Simulation summary

crystal, symmetry, case, functional, remark, result, measured
Ni3In7 intermetallic, Im-3m, "Mg_In center (4-fold site), 1 out of 28", r²SCAN, -, cell length a 9.173 Å; mean dopant–neighbour distance over the 4 closest atoms 2.685 Å; volume change per atom -0.277 %, -
WCo4Al intermetallic, P-3m1, "(10-10)-oriented surface, 12.0 Å thick film", HSE, -, calculated energy band gap 0.0 eV, -
zinc-blende HgSe, F-43m, "Zn_Hg center, 1 out of 16", PBE0, "doubtful: the k-mesh, or the interpolation on it, may be too coarse", calculated width of the largest electronic gap close to E_F 0.404 eV; calculated gap between the highest occupied and lowest unoccupied levels 0.404 eV, undoped HgSe (F-43m): band gap 0.0 eV (zero-gap material)
HfZrTa2Se8, Cm, "I substituting for Se (site 6 of 8), 1 in 16", HSE12s, -, electronic density of states near the Fermi level (within about 0.4 eV) 0.287 states/eV per atom, -
Y2AgCu4Ga3 intermetallic, P-4m2, "Va_Y⁰ center, 30-atom cell, μ_i = μ_i(pure element)", GGA-PBEsol, -, E_form 4.1 eV, -
Cd2HgZn2Te5, Cm, "neutral Cd vacancy (site 2 of 2), 30-atom cell", LAK, -, calculated width of the largest electronic gap close to E_F 0.829 eV; calculated gap between the highest occupied and lowest unoccupied levels 0.000 eV, -
YVOSe2, C2/m, "Va_Se⁰ center (3-fold site), 30-atom cell, μ_i = μ_i(pure element)", HSE, doubtful: it includes the strain energy of another functional's geometry, E_form 3.7 eV, -
manganese gold selenide (MnAuSe4), P2/m, "Br_Se center (next to 2 Au and 1 Mn), doped with 6.25% bromine", PBEsol+DMFT, -, largest local d moment surviving at long times in the paramagnet 2.557 μ_B; highest instantaneous on-site magnetic moment of the d electrons 2.918 μ_B, -
MgZrRh intermetallic, Pnma, -, SevenNet-0 (machine-learned potential), -, atomic volume 19 Å3/atom, -
Ga2AlBAs4, Cm, "(010) surface, 3.8 Å film", PET-OMat-S (machine-learned potential), -, specific surface energy 0.4 J/m^2, -
Ti2TaMo3 intermetallic, P4mm, "(110)-oriented surface, 6.7 Å thick film", r2SCAN+SOC, -, electronic density of states near the Fermi level (within about 0.2 eV) 0.918 states/eV per atom, -
Ta2Ge, Pnma, "Al substituting for Ge, 1 in 8", r²SCAN, -, cell length a 6.823 Å; b 3.513 Å; unit cell dimension c 8.461 Å; mean dopant–neighbour distance over the 9 closest atoms 2.712 Å; volume change per atom 0.226 %, -
KMg3ZnBi3 intermetallic, R3m, -, r²SCAN, doubtful: the cell and its end members may not have kept one structure, excess enthalpy over a mechanical mixture of R-3m KMg4Bi3 and R-3m KZn4Bi3 11.34 meV atom⁻¹, -
CaGe2P2, R-3m, -, r²SCAN, -, electronic density of states near the Fermi level (within about 0.4 eV) 0.099 states/eV per atom, -
Pt2NiSi4, R-3m, "(11-20) surface, 9.4 Å film", GGA-PBEsol, -, electronic density of states near the Fermi level (within about 0.2 eV) 0.442 states/eV per atom, -
barium platinum sulfide (BaPtS6), P-1, -, GGA-PBEsol, -, atomic volume 29 Å3/atom, -
tungsten titanium oxide (WTiO4), Pmc21, "N_O center (next to 2 W), 1 out of 16", r²SCAN, -, substitution energy E_sub 1.5 eV, -
Y2AgSe, Cmcm, "(001) surface, 4.1 Å film", GGA-PBEsol, -, vacuum work function 3.3 eV, -
orthorhombic PdSi, -, "Cu_Pd center, 1 out of 16", r²SCAN, -, substitution energy E_sub 1.4 eV, -
Ba2IrAu, R3m, -, PET-OMat-S (machine-learned potential), -, atomic volume 39 Å3/atom, -
yttrium nickel phosphide (Y2NiP), Amm2, -, PBEsol+DMFT, -, largest local d moment surviving at long times in the paramagnet 0.043 μ_B; highest instantaneous on-site magnetic moment of the d electrons 1.021 μ_B; ratio of the quasiparticle effective mass to the band mass 1.076, -
zirconium sulfide (Zr5S2), P-1, "H_i⁰ center, supercell of 28 atoms", GGA-PBEsol, -, electronic density of states near the Fermi level (within about 0.4 eV) 0.703 states/eV per atom, -
hafnium ruthenium iron carbide (HfRu2FeC), P4/mmm, "Va_Ru⁰ center, 30-atom cell, μ_i = μ_i(pure element)", optPBE-vdW, doubtful: it includes the strain energy of another functional's geometry, E_form 1.0 eV, -
lithium ruthenium oxide (LiRuO3), R-3c, "Ca_Li center, 1 out of 8", HSEsol+SOC, "doubtful: a missing or small moment may come from starting with too little spin, or none", electronic density of states near the Fermi level (within about 0.4 eV) 0.269 states/eV per atom, -